Calculated properties

CaY2AlO (P4/mmm) by HSE12s => computed band gap 0.00 eV